First-principles data

Compound  Symmetry  Case  Method  Result
PtPdSi2  Pmc21  (010) surface, 12.0 Å film  PBE  calculated band gap 0.00 eV
δ-TiH2  Fm-3m  (111) surface, 7.7 Å film  PBE  density of states within about 0.2 eV of the Fermi level 0.762 states/eV per atom
Ni2Co3Ru(11-20) surface  P3m1  7.6-Å-thick slab  PBEsol  surface energy 2.89 J/m²
Ga2PSb(100) surface  Pmn2_1  8.3-Å-thick slab  HSE03  electron affinity 3.67 eV
B1 ScS(001) surface  -  10.3-Å-thick slab  PBEsol  mean distance to the nearest neighbour 2.522 Å; distance between the film's outermost nuclei 8.056 Å; shortest distance between two atoms 2.459 Å
NbSrO3  R-3m  -  PBEsol  density of states within about 0.4 eV of the Fermi level 0.234 states/eV per atom
SnGeBi4Te8  Cm  two-dimensional structure, layer number N = 1  PBE+D3(BJ)  cleavage energy 0.48 J/m²
Sn2SSe3  C2/m  two-dimensional structure, thickness of 2 layers  rSCAN  electron affinity 5.36 eV
ZrN(10-10) surface  P6_3/mmc  5.5-Å-thick slab  LDA  surface energy 2.47 J/m²
chalcopyrite CuAlSe2  I-42d  (110) surface, 7.9 Å film  PBEsol  electron affinity 4.04 eV
InPd  P4/mmm  Hg_In center, 12.5% Hg doping, +1% biaxial strain in the (001) plane  PBE  lattice constant a 3.339 Å; lattice constant c 3.254 Å; mean distance from the doped site to its 8 nearest neighbours 2.942 Å; change in volume per atom -0.123 %
Pr(0001) surface  P6_3/mmc  5.6-Å-thick slab  PET-OMat-S (machine-learned potential)  surface energy 0.57 J/m²
Pb7La3  Cmmm  -  PBEsol  lattice constant a 4.729 Å; lattice constant b 25.94 Å; lattice constant c 4.811 Å; density 10.51 g/cm³; mean distance to the nearest neighbour 3.332 Å; shortest distance between two atoms 3.243 Å
CdCa3O4(110) surface  P4/mmm  11.9-Å-thick slab  PBEsol  electron affinity 2.30 eV
ZnBi2Se4  -  sheet  r²SCAN  ionization potential 5.75 eV
orthorhombic CaCl2  Pnnm  Sb_Ca center, doped with 25% antimony  TPSS  net spin moment of the cell 1 μB; largest spin moment on one atom 0.373 μB